Calculations on N on Se's site in La2O2Se [P-3m1] with HSE06 yield a (1+/0) level relative to the valence band maximum of 0.86 eV, a (1+/0) level's depth below the conduction band minimum of 2.52 eV, a (0/1-) level relative to the valence band maximum of 1.08 eV and a (0/1-) level's depth below the conduction band minimum of 2.30 eV. Calculations on Al_{Si} in Na2BeSiO4 [No. 14] with r2SCAN with HSE06 band edges (remark: further charges may be stable) yield a luminescence band width at room temperature for capture of an electron by the defect with charge 0 of 0.67 eV.